Iron incorporated on the platinum sublattice in TaPtSe4 [P-3m1] (1 of 4 replaced) was studied in PET-OMat-S (machine-learned potential) (remark: doubtful: it includes the strain energy of another functional's geometry), where its substitution energy equals 0.5 eV.
Si substituting for As (next to 1 B) in AlBAs2 [R3m] (1 in 14) was studied in SCAN (remark: doubtful: it includes the strain energy of another functional's geometry), where its substitution energy equals 1.6 eV.
Chlorine incorporated on the sulfur sublattice (site 5 of 5) in ordered SnS1.25Se0.75 [P1] (1 of 10 replaced) was studied in MACE-MPA-0+D3(BJ) (machine-learned potential), where its substitution energy equals -0.8 eV.
Nitrogen incorporated on the oxygen sublattice (site 3 of 3) in monoclinic gallium sesquioxide (1 of 18 replaced) was studied in DFT-PBEsol, where its substitution energy equals 4.6 eV.
Mercury incorporated on the aluminum sublattice (site 1 of 2) in GaAl2Sb3 [P3m1] (1 of 8 replaced) was studied in DFT-PBE, where its substitution energy equals 1.0 eV.
Aluminum incorporated on the silicon sublattice in disilicon dinitride oxide [Cmc2_1] (1 of 12 replaced) was studied in DFT-PBE (remark: doubtful: it includes the strain energy of another functional's geometry), where its substitution energy equals 1.7 eV.
Within PBE+D3(BJ), zinc incorporated on the indium sublattice (site 2 of 4) in ordered InSe0.75S0.25 [P3m1] (1 of 16 replaced) is found to have a substitution energy of 0.6 eV.
Zirconium incorporated on the yttrium sublattice (site 2 of 2) in LaY2ScO6 [R3] (1 of 6 replaced) was studied in DFT-PBE, where its substitution energy equals 1.6 eV.
Within RPBE, ruthenium incorporated on the platinum sublattice in PtCuAl4 [I422] (1 of 4 replaced) (remark: doubtful: it includes the strain energy of another functional's geometry) is found to have a substitution energy of 0.8 eV.
Cadmium incorporated on the gallium sublattice (next to 1 As and 3 Sb) in Ga3AsSb2 [P3m1] (1 of 12 replaced) was studied in DFT-PBE, where its substitution energy equals 0.7 eV.
Within PET-OMat-S (machine-learned potential), zinc incorporated on the silicon sublattice in B20 cobalt monosilicide (1 of 16 replaced) is found to have a substitution energy of 1.0 eV.
Within DFT-PBEsol, tin incorporated on the gallium sublattice in In2GaSb3 [Cm] (1 of 5 replaced) (remark: doubtful) is found to have a substitution energy of 0.4 eV.
Within DFT-PBEsol, Sb substituting for Si in TiSiC2 [R3m] (under -1% of biaxial strain in the (0001) plane (on the ordered crystal's own axes), 1 in 16) is found to have a substitution energy of 2.6 eV.
Within r²SCAN+SOC, zinc incorporated on the silicon sublattice in vanadium disilicide [P3_112] (1 of 18 replaced) (remark: doubtful: it includes the strain energy of another functional's geometry) is found to have a substitution energy of 1.0 eV.
Oxygen incorporated on the nitrogen sublattice (next to 3 Al and 1 In) in ordered In0.5Al0.5N [P3m1] (1 of 18 replaced) was studied in MACE-MPA-0+D3(BJ) (machine-learned potential), where its substitution energy equals -2.5 eV.
Within PBE+D3(BJ), P substituting for S (next to 3 Sn) in TiSnS2Te2 [P3m1] (1 in 8) is found to have a substitution energy of 1.0 eV.
Within DFT-PBE, sulfur incorporated on the antimony sublattice in CuAu-I-type GaSb0.5As0.5 (1 of 8 replaced) (remark: doubtful) is found to have a substitution energy of -0.3 eV.
Within DFT-PBE, indium incorporated on the lead sublattice (next to 1 Se and 5 Te) in Pb3SnSeTe3 [P4/mmm] (1 of 12 replaced) (remark: doubtful) is found to have a substitution energy of 0.3 eV.
Within r²SCAN+rVV10, Cd substituting for Al (next to 4 Cu and 4 Ir) in IrCoCuAl3 [P4mm] (1 in 12) (remark: doubtful: it includes the strain energy of another functional's geometry) is found to have a substitution energy of 1.7 eV.
Within DFT-PBEsol, tin incorporated on the gallium sublattice in ordered In0.25Ga0.25Al0.5Sb [Amm2] (1 of 4 replaced) is found to have a substitution energy of 0.7 eV.
Sn substituting for Ga (next to 1 As, 1 P and 2 Sb) in Ga2Al4As2PSb3 [Pm] (1 in 4) was studied in MACE-MPA-0 (machine-learned potential), where its substitution energy equals 0.7 eV.
Within DFT-PBE, niobium incorporated on the titanium sublattice in Hf2Ti2C3N [R-3m] (1 of 8 replaced) is found to have a substitution energy of 0.3 eV.
Within AM05, Zr substituting for La in LaAl6 [P4/nbm] (1 in 4) (remark: doubtful: it includes the strain energy of another functional's geometry) is found to have a substitution energy of 0.9 eV.
Arsenic incorporated on the phosphorus sublattice in antifluorite diiridium phosphide (1 of 8 replaced) was studied in optB88-vdW (remark: doubtful: it includes the strain energy of another functional's geometry), where its substitution energy equals 1.7 eV.
Chlorine incorporated on the sulfur sublattice (site 5 of 5) in Sn3S5Se [P3m1] (1 of 20 replaced) was studied in PET-OMat-S+D3(BJ) (machine-learned potential), where its substitution energy equals -0.5 eV.
Within rev-vdW-DF2, indium incorporated on the iron sublattice in ferrous telluride [Cmme] ((001)-oriented, in-plane biaxial strain of -2.4%, 1 of 16 sites doped) is found to have a substitution energy of 1.5 eV.
Scandium incorporated on the zirconium sublattice in tetragonal zirconium oxide sulfide [P4/nmm] (1 of 8 replaced) was studied in DFT-r2SCAN, where its substitution energy equals 1.1 eV.
Chlorine incorporated on the sulfur sublattice in Pb3S2Se [I4/mmm] (1 of 10 replaced) was studied in DFT-PBEsol, where its substitution energy equals -0.3 eV.
Molybdenum incorporated on the zirconium sublattice in ZrTi2N3 [C2/m] (1 of 5 replaced) was studied in vdW-DF-cx (remark: doubtful: it includes the strain energy of another functional's geometry), where its substitution energy equals 2.7 eV.
Within DFT-PBE, nitrogen incorporated on the oxygen sublattice (site 1 of 3) in ordered Mg0.4Zn0.6O [C2/m] (1 of 15 replaced) is found to have a substitution energy of 4.9 eV.
Within DFT-PBEsol, magnesium incorporated on the aluminum sublattice in cubic aluminum monophosphide (1 of 16 replaced) is found to have a substitution energy of 1.3 eV.
Gallium incorporated on the palladium sublattice in Li2CdPd [Fm-3m] (1 of 8 replaced) was studied in revPBE (remark: doubtful: it includes the strain energy of another functional's geometry), where its substitution energy equals 0.5 eV.